Simulation summary

alpha-quartz silica [P3121], ε_biax = -1.2% in the (0001) plane
functional: BKS (force field)
E_strained − E_unstrained: 1.088 meV atom⁻¹
mean biaxial stress (tension positive): -1.169 GPa

c-boron arsenide, ε_biax = -1.2% in the (110) plane
functional: LDA
E_strained − E_unstrained: 4.495 meV atom⁻¹
mean biaxial stress (tension positive): -4.625 GPa

zinc-blende gallium antimonide [F-43m], ε_biax = -3.6% in the (001) plane
functional: PET-MAD-S 1.6 (machine-learned potential)
E_strained − E_unstrained: 19.19 meV atom⁻¹
mean biaxial stress (tension positive): -3.173 GPa

ordered Mg0.5Zn0.5O [R3m], +2.25% axial strain in the [11-20] direction
functional: PET-OMat-S (machine-learned potential)
E_strained − E_unstrained: 2.435 meV atom⁻¹
applied uniaxial stress (σ > 0 for tension): 2.836 GPa